crystal	space group	case	theory	remark	electron band mass [m_0]
Na5Cl4Br	R-3m, no. 166	+2.4% biaxial strain in the (0001) plane, other dimensions held	PBEsol	-	0.38
GeSi2C3	P63mc	-	PBEsol	-	0.44
Hf2SSe3	P3m1, no. 156	-	PBE+D3(BJ)	doubtful: the gap is so narrow that the bands may be inverted	0.44
KLi2PS4	I-42m	-	LDA	-	0.52
CdPbSeTe	Pmm2, no. 25	on the lattice of CdHgSeTe	PBE	doubtful: the gap is so narrow that the bands may be inverted	0.26
cadmium dichloride	R-3m, no. 166	-	r²SCAN+D3(BJ)-ATM	-	0.39
LiLa2FeO6	R-3, no. 148	-1.2% biaxial strain in the (0001) plane	PBEsol	-	1.05
GaAlB2N4	P3m1, no. 156	-	PBEsol	-	0.48